Computed values

Er4AlS2(012) (Cmcm) | r²SCAN | workfunction 3.6 eV
Ir2GaSn2 (P63/mmc), (0001) surface | r²SCAN | workfunction 4.1 eV
Y2PI2(0001) (R-3m) | r2SCAN+D4 | workfunction 3.9 eV
Ho2Pd2In(100) (P4/mbm) | r²SCAN | workfunction 3.9 eV
TbNi2P2(103) (I4/mmm), nonmagnetic calculation | r²SCAN | workfunction 3.9 eV
DyNi2P2(001) (I4/mmm), nonmagnetic calculation | r²SCAN | workfunction 2.8 eV
CePtSi2(110) (Cmcm) | r²SCAN | workfunction 3.0 eV
Zr3Ge(310) (P4_2/n) | r2SCAN+rVV10 | workfunction 3.5 eV
Mg3RhSn(023) (Cmcm) | PBEsol | workfunction 3.6 eV
Y3Pd4 (R-3), (11-20) surface | r²SCAN | workfunction 3.8 eV
La2C(0001) (R-3m) | r²SCAN | workfunction 3.4 eV
HfTi3N(001) (C2/m) | r²SCAN | workfunction 3.9 eV
Nb3P(001) (P4_2/n) | r²SCAN | workfunction 4.1 eV
Ir3Zn(21-30) (P6_3/mmc) | r²SCAN | workfunction 5.0 eV
CaAuIn(112) (Pnma) | r2SCAN+rVV10 | workfunction 3.7 eV
PdIn(110) (Pm-3m) | r²SCAN | workfunction 4.5 eV